Simulation summary

1. monoclinic hafnia, Te$_{O}$, charge -1, spin 1/2, on the O site with 3 Hf at a mean 2.08 Å, about C1 symmetry, nucleus: Hf with 7 O at 2.04 to 2.28 Å, 3.03 Å from the atom with the most spin: r2SCAN on HSE06 geometries spin density integrated over the atom's Voronoi cell 0.171 electrons
2. 4H-silicon carbide [P6$_{3}$mc, no. 186], Si$_{C}$-Al$_{Si}$ pair, 4H polytype, charge 0, spin 1/2, on the quasi-cubic site of C and the quasi-cubic site of Si, about C3v symmetry, nucleus: Si with 4 C at 1.90 Å, 3.2 Å from the atom with the most spin: hybrid DFT (HSE06) spin density integrated over the atom's Voronoi cell 0.004 electrons, integrated s spin density inside the atomic PAW sphere 0.003 electrons, net p-electron spin within the atom's projector augmented-wave sphere -0.001 electrons
3. corundum (aluminum oxide), O$_{i}$-La$_{Al}$ pair, charge -1, spin 1/2, about C1 symmetry, nucleus: La with 10 O at 2.16 to 2.97 Å, part of the defect, 2.44 Å from the atom with the most spin: DD-PBE0 on HSE06 geometries (remark: this charge is never the stable one) spin density integrated over the atom's Voronoi cell 0.003 electrons
4. diamond cubic silicon [Fd$\bar{3}$m, no. 227], Li$_{i}$-v$_{Si}$ pair, charge +1, spin 1, about C3v symmetry, nucleus: Si with 4 Si at 2.35 to 2.36 Å, 3.69 Å from the atom with the most spin, mean of 6 alike: PBEsol on HSE06 geometries spin density integrated over the atom's Voronoi cell 0.030 electrons